formula; system; functional; longitudinal wave velocity along the c axis at constant electric displacement [km/s]
wz-Al0.75Sc0.25N with Zr and compensating vacancies on 12.5% and 4.17% of the cation lattice sites, respectively; stress-free, one quasi-random Al28Sc12Zr6N48 cell; HSE06; 8.24